Calculated properties

crystal, case, theory, remark, binding energy (positive if they attract) (Ca_Hf(0) + S_O(+4) → Ca_Hf–S_O(+4)) [eV]
monoclinic HfO2, Ca at the Hf position adjacent to S at the O position, DFT-HSE06, Ca_Hf–S_O(+4) may not be converged; the host may rearrange around Ca_Hf(0), 3.10